First-principles data

r2SCAN meta-GGA predicts that orthorhombic Ba-Zn-Sn compound BaZnSn2 (space group Cmcm) has a states at the Fermi level per eV per atom of its element (Ba 5d) of 0.23, a states at the Fermi level per eV per atom of its element (Zn 3d) of 0.008, a states at the Fermi level per eV per atom of its element (Sn 5s) of 0.039 and a states at the Fermi level per eV per atom of its element (Sn 5p) of 0.29.
r2SCAN+rVV10 gives orthorhombic calcium indium bromide (CaInBr3) (space group Cmcm) an electron mass (along a) of 0.45 m_e, an electron mass (along b) of 0.51 m_e and an electron mass (along c) of 0.62 m_e.